{"formula": "wurtzite SiC", "xc": "optB88-vdW", "remark": "doubtful: it includes the strain energy of another functional's geometry", "relative total energy (R3m phase taken as zero) [meV per atom]": 6.83}